ωB97X-D3(BJ) run on gaseous ZnH(CF3), name: hydrido(trifluoromethyl)zinc finished: zero point energy (ZPE) = 0.534 eV, harmonic wavenumber of the lowest-frequency vibration = 162 cm^-1, largest harmonic wavenumber = 1977 cm^-1
ωB97X-D3(BJ) run on gaseous SiFClBr⁺, singlet, cation of: bromochlorofluorosilyl radical finished: zero point energy (ZPE) = 0.181 eV
ωB97X-D3(BJ) run on gaseous NiF(dmap)⁻, doublet, anion of: (1-dimethylamino-2-propoxo)fluoronickel finished: zero point energy (ZPE) = 4.705 eV
ωB97X-D3(BJ) run on gaseous MnO3Cl⁺, doublet, rearranged, cation of: chlorotrioxomanganese finished: zero point energy (ZPE) = 0.299 eV, harmonic wavenumber of the lowest-frequency vibration = 63 cm^-1, largest harmonic wavenumber = 1364 cm^-1
ωB97X-D3(BJ) run on gaseous RhMe3⁺, doublet, cation of: trimethylrhodium finished: zero point energy (ZPE) = 2.951 eV
ωB97X-D3(BJ) run on gaseous SiCl2(OH)⁻, singlet, anion of: dichloro(hydroxo)silicon finished: zero point energy (ZPE) = 0.449 eV, harmonic wavenumber of the lowest-frequency vibration = 159 cm^-1, largest harmonic wavenumber = 3862 cm^-1
ωB97X-D3(BJ) run on gaseous CoCl3⁻, quartet, anion of: cobalt trichloride finished: zero point energy (ZPE) = 0.082 eV
ωB97X-D3(BJ) run on gaseous InO2, name: indium dioxide finished: zero point energy (ZPE) = 0.109 eV
ωB97X-D3(BJ) run on gaseous BMe(AsH3), name: (arsine)(methyl)boron (remark: a ground state's spin is unsure) finished: zero point energy (ZPE) = 1.642 eV
ωB97X-D3(BJ) run on gaseous HfFCl, name: chlorofluorohafnium finished: zero point energy (ZPE) = 0.068 eV
ωB97X-D3(BJ) run on gaseous Zn(OH)⁻, singlet, anion of: hydroxozinc finished: zero point energy (ZPE) = 0.297 eV
ωB97X-D3(BJ) run on gaseous Ta(NtBu)Br2, name: dibromo(tert-butylimido)tantalum finished: zero point energy (ZPE) = 3.504 eV
ωB97X-D3(BJ) run on gaseous PCl2(OEt)⁻, doublet, anion of: dichloro(ethoxy)phosphine finished: zero point energy (ZPE) = 1.989 eV
ωB97X-D3(BJ) run on gaseous SeMe(NHMe)⁻, doublet, in loosely held pieces, anion of: methyl(methylamido)selenium (remark: the ion is at best metastable) finished: zero point energy (ZPE) = 2.367 eV
ωB97X-D3(BJ) run on gaseous Ge(SH)4⁺, doublet, cation of: tetrakis(sulfanyl)germane finished: zero point energy (ZPE) = 1.084 eV
ωB97X-D3(BJ) run on gaseous AsMe2(iPr), name: isopropyldimethylarsine finished: zero point energy (ZPE) = 4.602 eV